DFT-r2SCAN gives Sc3TaCo4 (space group P4/mmm) a nearest neighbours (Ta–Co) of 2.61 Å and a nearest neighbours (Sc–Co) of 2.68 Å.
DFT-r2SCAN gives K2NaMgF6 (space group Fm-3m) a magnetisation of 0.082 T and a spin polarisation at Fermi level of -100 %.